Simulation summary

- BaO3Sr2 [P-3m1], gadolinium replacing strontium: r2SCAN with HSE06 band edges (remark: further charges may be stable; 4f levels left out) transition level above valence band (+1/0) 4.14 eV, transition level below conduction band (+1/0) 0.01 eV